First-principles data

Task: estimate the r2SCAN-L result for Mg-site Cd (Cd_Mg) in Mg1 Te1 [R-3m] (1 in 14) (remark: doubtful: it includes the strain energy of another functional's geometry).
Answer: substitution energy E_sub 1.00 eV

Q: What does MACE-MPA-0 (machine-learned potential) give for Te-site I (I_Te) in Cu1 Na5 O2 Te1 [P4/mmm] (1 in 4)?
A: The substitution energy E_sub is -0.09 eV.

Q: What does DFT-HSE06 give for Sb-site Sn (Sn_Sb) (5-fold site) in Bi1 Rh4 Sb3 Sr2 [C222] (1 in 9)?
A: The substitution energy E_sub is 0.33 eV.

Task: estimate the DFT-PBEsol result for Nb-site Ta (Ta_Nb) (site 2 of 2) in Hf1 Mo3 N6 Nb2 [P312] (1 in 6).
Answer: substitution energy E_sub 0.12 eV

Q: What does BLYP+D3(BJ) give for P-site Se (Se_P) in Al3 Ga3 N4 P2 [P-4m2] (1 in 8) (remark: doubtful: it includes the strain energy of another functional's geometry)?
A: The substitution energy E_sub is 0.74 eV.

Task: estimate the DFT-r2SCAN result for Ge-site Sn (Sn_Ge) in Ba2 Ge1 Se4 [P21/m] (1 in 4).
Answer: substitution energy E_sub 0.01 eV

Task: estimate the DFT-r2SCAN result for Sn-site Co (Co_Sn) in chalcopyrite ZnSnAs2 [I-42d] (1 in 10) (remark: doubtful: it includes the strain energy of another functional's geometry).
Answer: substitution energy E_sub 1.62 eV

Q: What does r2SCAN+SOC give for Zn-site Mg (Mg_Zn) in Ni4 U1 Zn1 [F-43m] (1 in 4) (remark: doubtful: it includes the strain energy of another functional's geometry)?
A: The substitution energy E_sub is 0.25 eV.

Task: estimate the vdW-DF-cx result for W substituting for Ni in Co3Ni [P63/mmc] (1 in 6) (remark: doubtful: it includes the strain energy of another functional's geometry).
Answer: substitution energy E_sub 0.67 eV

Task: estimate the r2SCAN+D3(BJ) result for Mg-site Sb (Sb_Mg) in Mg1 Se1 Te5 Zn5 [P3m1] (1 in 4) (remark: doubtful: it includes the strain energy of another functional's geometry).
Answer: substitution energy E_sub 4.39 eV

Task: estimate the GAM result for Sb substituting for Ta in TaPd [P4/nmm] (1 in 16).
Answer: substitution energy E_sub -0.35 eV

Task: estimate the DFT-HSE06 result for Zr-site Ti (Ti_Zr) in Au1 Ge2 Zr2 [P4/mbm] (1 in 12).
Answer: substitution energy E_sub 0.80 eV

Q: What does N12 give for vanadium-site Cd (Cd_V) in D022 VAl3 (1 in 9) (remark: doubtful: it includes the strain energy of another functional's geometry)?
A: The substitution energy E_sub is 3.09 eV.

Task: estimate the mBEEF result for Bi substituting for Si in Hf5Si3 [P63/mcm] (1 in 12) (remark: doubtful: it includes the strain energy of another functional's geometry).
Answer: substitution energy E_sub 1.89 eV

Q: What does vdW-DF-C09 give for Sr substituting for Ir in IrN2 [P21/c] (1 in 12) (remark: doubtful: it includes the strain energy of another functional's geometry)?
A: The substitution energy E_sub is 1.45 eV.

Task: estimate the AM05 result for In-site Sn (Sn_In) in In1 S2 Y4 [P21/m] (1 in 4) (remark: doubtful: it includes the strain energy of another functional's geometry).
Answer: substitution energy E_sub -0.63 eV

Q: What does rev-vdW-DF2 give for Au-site Li (Li_Au) in Au1 Co2 Si4 [R-3m] (1 in 4) (remark: doubtful: it includes the strain energy of another functional's geometry)?
A: The substitution energy E_sub is 0.21 eV.

Q: What does DFT-r2SCAN give for Sn substituting for Pb in Pb2TiNbO6 [P4/mmm] (1 in 8)?
A: The substitution energy E_sub is 0.60 eV.

Task: estimate the DFT-PBEsol result for B-site O (O_B) (site 1 of 3) in B12 Ba1 Y1 [P4/mmm] (1 in 24).
Answer: substitution energy E_sub -0.20 eV

Q: What does DFT-PBEsol give for Se-site S (S_Se) (next to 4 La and 1 Se) in La1 Se2 [C2/m] (1 in 16)?
A: The substitution energy E_sub is -0.32 eV.

Q: What does WC give for Sb-site As (As_Sb) (next to 4 Ga) in Ga1 In1 P1 Sb1 [P-4m2] (1 in 8) (remark: doubtful: it includes the strain energy of another functional's geometry)?
A: The substitution energy E_sub is -0.38 eV.

Task: estimate the DFT-HSE06 result for Ge-site Sn (Sn_Ge) in Ca1 Ge2 P2 [R-3m] (1 in 14) (remark: doubtful: it includes the strain energy of another functional's geometry).
Answer: substitution energy E_sub -0.11 eV

Task: estimate the SevenNet-l3i5 (machine-learned potential) result for Zn-site Hg (Hg_Zn) (next to 4 Hf, 4 Y and 3 Zn) in Hf3 Y2 Zn2 [R3m] (1 in 8).
Answer: substitution energy E_sub -0.19 eV

Task: estimate the BEEF-vdW result for Co-site Au (Au_Co) in Co2 Np1 [Fd-3m] (1 in 16) (remark: doubtful: it includes the strain energy of another functional's geometry).
Answer: substitution energy E_sub 0.74 eV

Task: estimate the DFT-HSE06 result for Y-site Nb (Nb_Y) in M'-YTaO4 [P2/c] (1 in 4) (remark: doubtful: it includes the strain energy of another functional's geometry).
Answer: substitution energy E_sub 5.17 eV

Task: estimate the r2SCAN+SOC result for Ga-site Si (Si_Ga) in Cr3 Ga1 N1 [R-3m] (1 in 7).
Answer: substitution energy E_sub -0.28 eV

Task: estimate the DFT-PBEsol result for Mo substituting for Sc in AlB2-type ScB2 [P6/mmm] (1 in 18).
Answer: substitution energy E_sub -0.05 eV

Task: estimate the MACE-MPA-0 (machine-learned potential) result for Ti-site Ce (Ce_Ti) in Sn1 Ti3 [Pm-3m] (1 in 24).
Answer: substitution energy E_sub 0.62 eV

Task: estimate the DFT-PBEsol result for O-site S (S_O) (2-fold site) in Ba1 Cl1 O3 V1 [Pnma] (1 in 24).
Answer: substitution energy E_sub 3.03 eV

Q: What does r2SCAN+rVV10 give for Rh substituting for Ir in Ca4IrO6 [R-3c] (1 in 4)?
A: The substitution energy E_sub is -0.50 eV.

Task: estimate the DFT-HSE06 result for Al substituting for Zn in Cd2ZnSSe2 [P3m1] (1 in 4) (remark: doubtful: it includes the strain energy of another functional's geometry).
Answer: substitution energy E_sub 0.86 eV

Task: estimate the BEEF-vdW result for Ni substituting for Zn in Zr4ZnN3 [P63/mmc] (1 in 6) (remark: doubtful: it includes the strain energy of another functional's geometry).
Answer: substitution energy E_sub 0.63 eV